Ba2SH2 (P-3m1), at 4.5 GPa | r2SCAN+D3(BJ) | lowest optical phonon at the zone centre (negative if imaginary) 80.91 cm⁻¹ | mean electronic relative permittivity 4.137 | long-wavelength refractive index (mean over directions) 2.034 | birefringence (extraordinary less ordinary index) 0.009
YHf2N3 (P-3m1) | r2SCAN+D3(BJ)-ATM | formation energy -2.01 eV per atom